Computed values

PBEsol run on orthorhombic Ga₄Zn₂InMgBa₂ (No. 21), -1% isotropic strain within the (001) plane finished: mean atomic volume = 22.7 Å³ per atom